{"formula": "Mg3Y6Al2In", "sg": "#71", "case": "+4.5% shear deformation between [010] and [001]", "xc": "r²SCAN", "mean nearest-neighbor separation [Å]": 3.127, "distance from magnesium to the closest atom in its first coordination shell [Å]": 3.122, "longest Mg bond length in the first coordination shell [Å]": 3.299}
{"formula": "YSH", "sg": "P63/mmc", "case": "on the lattice of CeSH", "xc": "GGA-PBEsol", "mean nearest-neighbor separation [Å]": 2.457, "average nearest-neighbor distance at the 3-coordinate Y site [Å]": 2.241}